DFT results

Calculations on ordered Ta0.5Nb0.5BiO5 (Pm, monoclinic) with r2SCAN yield an average of the 5 shortest interatomic distances from the Bi site of 2.051 Å.
With PBEsol, we obtain for BiAl3O6 (Cm) an average of the 5 shortest interatomic distances from the Bi site of 2.328 Å.